Computed values

According to anisotropic Eliashberg theory in r2SCAN, CHoRu₂Si (Cmcm) has an anisotropic Eliashberg Tc (r2SCAN, with any spin-orbit correction) of 0.6 K.